Simulation summary

* methylated a-SiO2 representing SiOCH, with surface densities of 2.8 nm⁻² for Si-CH3 and 1.4 nm⁻² for OH, MoF6 adsorbed, supercell area 1.45 nm², p_gas = 10 Pa: transition-state theory on HSE06-D3(BJ)//r2SCAN+rVV10 (remark: not checked against measurements; one patch of a glass that a learned potential made; the slab may have a lower form) log10(equilibrium coverage) of the molecularly adsorbed species at 250 °C, as a fraction of sites and with reactions neglected -7.0
* W (110), bare, H2 adsorbed on a full inhibitor layer of 3-hexyne (bound by hexyne → C6H9* + ½ H2; 3.4 per nm²), supercell area 1.48 nm², p_gas = 10 Pa: transition-state theory on rev-vdW-DF2//r2SCAN+rVV10 (remark: r2SCAN+rVV10 missed its lab check on layers' densities and losses) log10(equilibrium coverage) of the molecularly adsorbed species at 250 °C, as a fraction of sites and with reactions neglected -7.4
* amorphous Al2O3 with 7.2×10¹⁴ OH/cm², isopropoxodimethylaluminium adsorbed on a full inhibitor layer of (dimethylamino)trimethylsilane (bound by SiMe3(NMe2) + H* → SiC3H9* + C2H7N; 2.7 per nm²), less one molecule per cell,, supercell area 1.11 nm², p_gas = 10 Pa: transition-state theory on r2SCAN+rVV10 (remark: not checked against measurements; one patch of a glass that a learned potential made; the slab has a lower form; with estimated vibrations) log10(equilibrium coverage) of the molecularly adsorbed species at 250 °C, as a fraction of sites and with reactions neglected 0.0
* a-Si3N4 with 4.3 NH2/nm² and 4.3 NH/nm², MoCl5 adsorbed on a full inhibitor layer of butylamine (bound by BuNH2 → C4H11N*; 1.7 per nm²), less one molecule per cell,, supercell area 1.16 nm², p_gas = 10 Pa: transition-state theory on rev-vdW-DF2//r2SCAN+rVV10 (remark: not checked against measurements; a better pose may have been missed; one patch of a glass that a learned potential made; the slab has a lower form; with estimated vibrations) log10(equilibrium coverage) of the molecularly adsorbed species at 400 °C, as a fraction of sites and with reactions neglected -2.3
* bare Ru(0001), bis(ethylcyclopentadienyl)ruthenium adsorbed on a full inhibitor layer of pivalic acid (bound by tBuCOOH → C5H9O2* + ½ H2; 3.8 per nm²), 1.57 nm² cell, gas at 10 Pa: transition-state theory on rev-vdW-DF2//r2SCAN+rVV10 (remark: not checked against measurements; with estimated vibrations) log10(equilibrium coverage) of the molecularly adsorbed species at 250 °C, as a fraction of sites and with reactions neglected -9.6
* amorphous HfO2 with 6.7 OH per nm², MoCl5 adsorbed on a full inhibitor layer of ethanol (bound by EtOH + OH* → C2H5O* + H2O; 5.9 per nm²), less one molecule per cell,, 1.19 nm² cell, gas at 10 Pa: transition-state theory on r2SCAN+rVV10 (remark: not checked against measurements; its electronic state is in doubt; one patch of a glass that a learned potential made; the adsorbed precursor has a lower state, perhaps behind a barrier; with estimated vibrations) log10(equilibrium coverage) of the molecularly adsorbed species at 400 °C, as a fraction of sites and with reactions neglected -8.3